DFT results

crystal & space group & method & remark & net magnetization [Bohr magnetons per atom] \\
\hline
Ti4Au4C3 & R-3m & r²SCAN & - & 0.00 \\
Mg$_{2}$V$_{4}$B$_{9}$ & P$\bar{3}$m1, No. 164 & r²SCAN & - & 0.00 \\
Sc$_{3}$CrO$_{6}$ & R$\bar{3}$, No. 148 & r2SCANh & the magnetic order is undecided & 0.00 \\
Mg$_{5}$Ni$_{3}$Ta$_{4}$O$_{18}$ & P3, No. 143 & r2SCAN+U & the magnetic order is undecided & 0.07 \\
Lu$_{2}$Bi$_{2}$Te$_{2}$O$_{9}$Cl$_{2}$ & P1, No. 1 & r2SCAN+U & - & 0.00 \\
Hf$_{3}$Ni$_{2}$Si & Cmcm, No. 63 & r²SCAN & - & 0.00 \\
(CO$_{2}$)(SO$_{2}$F$_{2}$) & Cmm2, No. 35 & r2SCAN+rVV10 & - & 0.00 \\
BaPd(SeO$_{3}$)$_{2}$ & C2/c, No. 15 & HSE06 & - & 0.00 \\